Calculated properties

DFT-r2SCAN gives a neutral missing Rb atom (v_Rb) in B1 rubidium bromide (32 atoms per supercell) an average displacement of first-nearest-neighbor atoms away from the defect site of 0.118 Å and a largest atomic shift in the host crystal of 0.118 Å.

DFT-PBEsol gives a neutral missing C atom (v_C) (next to 4 Ti) in trigonal TiSiC₂ [P3m1] ((0001) biaxial strain ε = +2% (indexed on the ordered crystal's axes), 32 atoms per cell) an average displacement of first-nearest-neighbor atoms away from the defect site of -0.062 Å and a largest atomic shift in the host crystal of 0.068 Å.